| Crystal | Symmetry | Functional | Result | observed |
|---|---|---|---|---|
| CsCl-type LiMg | - | r²SCAN+D3(BJ) | elastic tensor component C44 31.65 GPa; Poisson's ratio νH in the Hill approximation 0.223; vL (polycrystal) 6.322 km/s; isotropic aggregate VS 3.773 km/s; Debye temperature derived from elastic moduli 461.2 K | - |
| ZnScAlO4 | R3m | MACE-MPA-0+D3(BJ) (machine-learned potential) | elastic tensor component C44 50.57 GPa; Poisson's ratio νH in the Hill approximation 0.419; vL (polycrystal) 6.764 km/s; isotropic aggregate VS 2.523 km/s; Debye temperature derived from elastic moduli 379.1 K | - |
| CuGaS2 | P6_3/mmc | SevenNet-l3i5 (machine-learned potential) | elastic tensor component C44 4.51 GPa; Poisson's ratio νH in the Hill approximation 0.381 | - |
| Zn4SSeTe2 | P3m1 | MACE-MPA-0 (machine-learned potential) | elastic tensor component C44 17.35 GPa; Poisson's ratio νH in the Hill approximation 0.315; vL (polycrystal) 3.868 km/s; isotropic aggregate VS 2.009 km/s; Debye temperature derived from elastic moduli 226.4 K | - |
| Pd | Fm-3m | PW91 | elastic tensor component C44 61.67 GPa; Poisson's ratio νH in the Hill approximation 0.385; vL (polycrystal) 4.417 km/s; isotropic aggregate VS 1.908 km/s; Debye temperature derived from elastic moduli 258.2 K | C44 70.77 GPa (single crystal, 220 K), Poisson's ratio 0.375, longitudinal speed of sound 4540 m/s (fcc, 293 K), transverse speed of sound 1900 m/s (fcc), Debye temperature 271 K (calorimetric, limit T to 0 K) |
| RhPtAl2 | P4/mmm | DFT-PBE | elastic tensor component C44 89.58 GPa; orientationally averaged unscreened plasma frequency 6.282 eV; in-plane Drude plasma frequency 7.067 eV; ħω_p,c 4.302 eV; direction-averaged ρλ 9.832 10⁻¹⁶ Ω m²; basal-plane ρλ 7.589 10⁻¹⁶ Ω m² | - |
| PbGe7 | P3m1 | PET-MAD-S 1.6 (machine-learned potential) | elastic tensor component C44 26.24 GPa | - |
| Mg2TiGeO6 | R3 | MACE-MPA-0 (machine-learned potential) | elastic tensor component C44 69.95 GPa; Poisson's ratio νH in the Hill approximation 0.278; vL (polycrystal) 7.932 km/s; isotropic aggregate VS 4.401 km/s; Debye temperature derived from elastic moduli 669.5 K | - |